Calculated properties

| compound | system | method | remark | result |
|---|---|---|---|---|
| O interstitial near the Al2O3/4H-SiC(0001) interface | 0.4 Å into the amorphous Al2O3 from interface 2, the C face, (000-1), of 4H-SiC against Al2O3, bonded to 1 C + 2 Si at charge +2, bonded to 1 Al + 1 C at charge -2 | HSE06 | one site in one model; involves a charge that breaks a bond of the interface's own; this method missed its lab check | isotropic C-13 hyperfine coupling of the atom with the most spin (charge state -1) 13.0 MHz |
| interstitial C near the interface of SiO2 on 4H-SiC(1-100) | 6.2 Å into the 4H-SiC from interface 2, bonded to 1 C + 2 Si at charge +2, bonded to 4 Si at charge -2 | HSE06 | one site in one model; this method missed its lab check | isotropic C-13 hyperfine coupling of the atom with the most spin (charge state 0) 18.4 MHz |